Simulation summary

Formula & Symmetry & Functional & Volume [Å³/atom] \\
\hline
Os$_{2}$P$_{2}$NCl & Pc, No. 7 & LDA & 13.6 \\